At the PBE level, Nb$_2$InHTe$_4$ [R3m, rhombohedral] shows an atomic volume of 25.5 A^3/atom.